First-principles data

According to r2SCAN with a full core hole, an O atom (neighbours Zn at 2.06 Å (which has 4 O), In at 2.08 Å (5 O), In at 2.16 Å (6 O), In at 2.41 Å (6 O)) in amorphous-phase InGaZnO4 (sample 1, generated by quenching, no defect introduced, smeared by 1 eV, energy axis anchored to the peak position measured for ZnO) (remark: such values missed their lab check; a learned potential made the glass) has an O K-edge absorption onset at a cross section of 0.25 Mb of 531.49 eV, a centre of gravity of the oxygen K-edge X-ray absorption spectrum over 528–548 eV of 538.16 eV, a photon energy of the 1st of 2 absorption maxima at the oxygen K edge of 533.3 eV and an absorption peak position E_peak at the O K edge (peak 2 of 2) of 538.6 eV. At the LAK with a full core hole on r2SCAN geometries level, a hydroxyl's O at interstitial H (charge +1) in amorphous Ga2O3 (remark: such values missed their lab check; a learned potential made the glass; some sites include a lasting rearrangement of the glass) shows an average oxygen K-edge X-ray absorption threshold of 16 sites, taken where the cross section reaches 0.25 Mb with 1 eV broadening and calibration against the measured peak of ZnO of 534.14 eV, a lowest site-resolved O K-edge NEXAFS onset (16 sites, threshold of 0.25 Mb, spectra broadened by 1 eV and calibrated to the experimental peak of ZnO) of 533.62 eV, an oxygen K-edge X-ray absorption threshold, highest of 16 sites, taken where the cross section reaches 0.25 Mb with 1 eV broadening and calibration against the measured peak of ZnO of 534.60 eV, a standard deviation (1σ) of the O K-edge absorption onset over 16 sites of 0.29 eV, an O K-edge XAS centroid (528–548 eV, 1 eV broadening, calibrated to the measured ZnO peak, averaged over 16 sites) of 539.68 eV and a min E_centroid across 16 sites for O K-edge XAS (528–548 eV, 1 eV broadening, calibrated on the measured ZnO peak) of 539.23 eV. According to LAK with a full core hole on r2SCAN geometries, an O atom (of a hydroxyl; neighbours Ga at 1.87 Å (which has 4 O), In at 2.21 Å (6 O), Zn at 2.30 Å (5 O); H at 0.977 Å; 0.98 Å from the defect) at interstitial H (charge +1; as a hydroxyl; nearest metals Ga at 2.4 Å, Zn at 2.7 Å, In at 2.7 Å, Ga at 2.8 Å and In at 3.0 Å) in amorphous 1:2:1 indium-gallium-zinc oxide (broadening = 1 eV, energy calibrated to expt. ZnO peak) (remark: such values missed their lab check; a learned potential made the glass) has an O K-edge absorption onset at a cross section of 0.25 Mb of 534.23 eV, a centre of gravity of the oxygen K-edge X-ray absorption spectrum over 528–548 eV of 539.41 eV, a photon energy of the 1st of 2 absorption maxima at the oxygen K edge of 536.2 eV and an absorption peak position E_peak at the O K edge (peak 2 of 2) of 541.6 eV. At the LAK with a full core hole on r2SCAN geometries level, an O atom (neighbours Ga at 1.88 Å (which has 4 O), Zn at 2.04 Å (3 O), In at 2.12 Å (5 O), Zn at 2.15 Å (5 O); 2.56 Å from the defect) at an O vacancy (charge 0; the missing O was bonded to 2 In and 2 Zn; nearest metals In at 1.8 Å, Zn at 2.0 Å, Zn at 2.1 Å, In at 2.4 Å and Zn at 3.2 Å) in amorphous 3:1:1 indium-gallium-zinc oxide (broadening = 1 eV, energy calibrated to expt. ZnO peak) (remark: such values missed their lab check; a learned potential made the glass) shows an O K-edge absorption onset at a cross section of 0.25 Mb of 531.93 eV, a centre of gravity of the oxygen K-edge X-ray absorption spectrum over 528–548 eV of 538.41 eV, a photon energy of the 1st of 2 absorption maxima at the oxygen K edge of 534.5 eV and an absorption peak position E_peak at the O K edge (peak 2 of 2) of 537.9 eV. At the r2SCAN with half a core hole level, an O atom (neighbours Ga at 1.88 Å (which has 5 O), In at 2.14 Å (6 O), In at 2.35 Å (6 O), In at 2.50 Å (6 O)) in a-InGaO (In:Ga = 1:1) (quench 2, defect-free, rearranged to lower energy, 1 eV broadening, energies calibrated to expt. ZnO peak) (remark: such values missed their lab check; a learned potential made the glass) shows an O K-edge absorption onset at a cross section of 0.25 Mb of 531.55 eV, a centre of gravity of the oxygen K-edge X-ray absorption spectrum over 528–548 eV of 538.76 eV, a photon energy of the 1st of 3 absorption maxima at the oxygen K edge of 533.9 eV, an absorption peak position E_peak at the O K edge (peak 2 of 3) of 539.3 eV and an oxygen K-edge NEXAFS peak position (3rd peak out of 3) of 546.1 eV. According to r2SCAN with half a core hole, an O atom (neighbours Zn at 1.93 Å (which has 4 O), Zn at 1.94 Å (4 O), Zn at 1.94 Å (4 O), In at 2.16 Å (6 O)) in amorphous In-Ga-Zn oxide (In:Ga:Zn = 1:1:4) (defect-free, quenched sample 2, 1 eV broadening, energy scale calibrated to ZnO's measured peak) (remark: such values missed their lab check; a learned potential made the glass) has an O K-edge absorption onset at a cross section of 0.25 Mb of 532.08 eV, a centre of gravity of the oxygen K-edge X-ray absorption spectrum over 528–548 eV of 539.27 eV, a photon energy of the 1st of 4 absorption maxima at the oxygen K edge of 534.6 eV, an absorption peak position E_peak at the O K edge (peak 2 of 4) of 536.3 eV, an oxygen K-edge NEXAFS peak position (3rd peak out of 4) of 537.8 eV and a position of the 4th of 4 absorption peaks at the O K edge of 541.3 eV. According to r2SCAN with half a core hole, an O atom (neighbours Ga at 1.87 Å (which has 4 O), Zn at 1.95 Å (4 O), In at 2.15 Å (6 O), In at 2.24 Å (6 O)) in amorphous 1:3:2 indium-gallium-zinc oxide (sample 2, generated by quenching, no defect introduced, smeared by 1 eV, energy axis anchored to the peak position measured for ZnO) (remark: such values missed their lab check; a learned potential made the glass) has an O K-edge absorption onset at a cross section of 0.25 Mb of 532.54 eV, a centre of gravity of the oxygen K-edge X-ray absorption spectrum over 528–548 eV of 539.06 eV, a photon energy of the 1st of 3 absorption maxima at the oxygen K edge of 536.3 eV, an absorption peak position E_peak at the O K edge (peak 2 of 3) of 538.1 eV and an oxygen K-edge NEXAFS peak position (3rd peak out of 3) of 539.6 eV. At the r2SCAN with half a core hole level, the mean spectrum of 8 random O atoms in amorphous 4:1:1 indium-gallium-zinc oxide (sample 2, generated by quenching, no defect introduced, smeared by 1 eV, energy axis anchored to the peak position measured for ZnO) (remark: such values missed their lab check; a learned potential made the glass) shows an O K-edge absorption onset at a cross section of 0.25 Mb of 531.73 eV, a centre of gravity of the oxygen K-edge X-ray absorption spectrum over 528–548 eV of 538.68 eV, a photon energy of the 1st of 2 absorption maxima at the oxygen K edge of 535.0 eV and an absorption peak position E_peak at the O K edge (peak 2 of 2) of 537.1 eV.